DFT results

SevenNet-l3i5 (machine-learned potential) predicts that the (001) surface of FeB-type LaSi (Pnma) (8.9 Å film) has a surface formation energy of 0.83 J m⁻². DFT (PBE) predicts that the (010) surface of CoNiSi2 (Pmc21) (11.5 Å film) (remark: doubtful: it includes the strain energy of another functional's geometry) has a surface formation energy of 2.96 J m⁻². MACE-MPA-0 (machine-learned potential) gives a (010)-oriented monoclinic Ga4AlAs5 surface (Cm, No. 8) (4.1 Å thick) a surface formation energy of 0.55 J m⁻². PBE+D3 predicts that a (110)-oriented tetragonal MgCdSe2 surface (I-42d, No. 122) (4.2 Å thick) (remark: doubtful: it includes the strain energy of another functional's geometry) has a surface formation energy of 0.47 J m⁻². In experiments on SiO2 (phase not stated), the mean surface energy is 0.287 J/m². DFT (PBEsol) gives a (001)-oriented α-cristobalite silicon dioxide surface (7.0 Å thick) a surface formation energy of 2.04 J m⁻². DFT-LDA predicts that a (010)-oriented orthorhombic MoSi2C3 surface (Imm2, No. 44) (14.5 Å thick) (remark: doubtful: it includes the strain energy of another functional's geometry) has a surface formation energy of 1.70 J m⁻². DFT-LDA gives a (010)-oriented monoclinic Cd3ZnS2Se2 surface (Cm, No. 8) (8.3 Å thick) (remark: doubtful: it includes the strain energy of another functional's geometry) a surface formation energy of 0.50 J m⁻². PET-OMat-S (machine-learned potential) gives a (11-20)-oriented trigonal HgZnBiBr surface (P3m1, No. 156) (9.4 Å thick) a surface formation energy of 0.05 J m⁻². DFT (PBEsol) predicts that a (010)-oriented orthorhombic FeTeS surface (Pmn21, No. 31) (19.4 Å thick) (remark: doubtful: it includes the strain energy of another functional's geometry) has a surface formation energy of 1.66 J m⁻². DFT (PBEsol) gives the (010) surface of MgCd2S3 (Imm2) (12.2 Å film) a surface formation energy of 0.45 J m⁻². MACE-MPA-0 (machine-learned potential) gives a (010)-oriented monoclinic MgSnO2 surface (P21/m, No. 11) (5.3 Å thick) a surface formation energy of 0.74 J m⁻². DFT (PBE) predicts that a (001)-oriented B33 ZrNi surface (8.1 Å thick) has a surface formation energy of 1.86 J m⁻². DFT (PBEsol) gives a (11-20)-oriented β-molybdenum disilicide surface (8.4 Å thick) a surface formation energy of 2.38 J m⁻². MACE-MPA-0 (machine-learned potential) gives a (010)-oriented orthorhombic TiGeO4 surface (Cmmm, No. 65) (9.8 Å thick) a surface formation energy of 0.94 J m⁻². DFT (PBE) predicts that a (010)-oriented orthorhombic zirconium ruthenium phosphide surface (Pnma, No. 62) (5.8 Å thick) (remark: doubtful: it includes the strain energy of another functional's geometry) has a surface formation energy of 2.25 J m⁻². MEAM (force field) predicts that a (010)-oriented orthorhombic NiCu2 surface (Immm, No. 71) (5.4 Å thick) has a surface formation energy of 1.51 J m⁻². In the lab, Cu0.8Au0.2 (alloy) shows a mean surface energy of 1.16 J/m² (1123 K). MACE-MPA-0 (machine-learned potential) gives a (10-11)-oriented rhombohedral AuCu4 surface (R-3m, No. 166) (4.6 Å thick) a surface formation energy of 1.12 J m⁻². DFT (PBEsol) gives a (11-20)-oriented trigonal CaAl2Si2 surface (P-3m1, No. 164) (6.2 Å thick) a surface formation energy of 1.06 J m⁻². DFT (PBE) predicts that the (110) surface of LiH (Fm-3m) (18.3 Å film) has a surface formation energy of 0.81 J m⁻². EAM (force field) gives a (001)-oriented orthorhombic Ni2Cu3 surface (Immm, No. 71) (18.6 Å thick) a surface formation energy of 2.49 J m⁻². MACE-MPA-0 (machine-learned potential) predicts that a (10-10)-oriented vanadium aluminum carbide MAX phase surface (7.6 Å thick) has a surface formation energy of 3.03 J m⁻². PET-OMat-S (machine-learned potential) gives a (010)-oriented orthorhombic ZrTiSi2 surface (Pmc21, No. 26) (5.1 Å thick) a surface formation energy of 2.12 J m⁻². DFT (r2SCAN) predicts that a (110)-oriented tetragonal tin(IV) selenide surface (I-42d, No. 122) (17.8 Å thick) has a surface formation energy of 0.51 J m⁻². Measurements on Fe2O3 (R-3c) find a mean surface energy of 1.357 J/m². optB86b-vdW predicts that a (0001)-oriented α-iron sesquioxide surface (R-3c, No. 167) (8.8 Å thick) (remark: doubtful: it includes the strain energy of another functional's geometry) has a surface formation energy of 0.65 J m⁻².